Computed values

The (11-20) surface of rhombohedral potassium uranium fluoride (KUF6) in R-3, no. 148 (11.5 Å thick) was studied in PBEsol, where its average nearest-neighbor distance equals 2.140 Å, its geometric slab thickness excluding atomic radii equals 11.52 Å and its minimum nearest-neighbour distance equals 2.026 Å. Within PBEsol, a (101) film of Zr6C2N (about 10 Å thick ({301} on the underlying tetragonal axes), with B for the outermost C) is found to have an average nearest-neighbor distance of 2.250 Å, a thickness between the outermost atoms of 8.022 Å and a separation between a replacement atom and the closest atom in the rest of the thin film of 2.305 Å.